{"formula": "BaMnTaO5", "sg": "Pbam, #55", "xc": "r²SCAN+U", "total magnetic moment per atom [μB per atom]": 0.00}
{"formula": "Fr2NiFeO4", "sg": "P21/m, #11", "xc": "r²SCAN+U", "total magnetic moment per atom [μB per atom]": 0.00}
{"formula": "Ga3P4", "sg": "P63/mmc, #194", "xc": "r²SCAN+rVV10", "total magnetic moment per atom [μB per atom]": 0.00}
{"formula": "Al2MoO6", "sg": "P-31m, #162", "xc": "DFT-r2SCAN", "total magnetic moment per atom [μB per atom]": 0.00}